Computed values

With r2SCAN+U+rVV10, we obtain for K2Fe2O(C2O4)2Cl2·4H2O [Fdd2] an avg. spin mag. moment per Fe (own + induced) of 5 μ_B.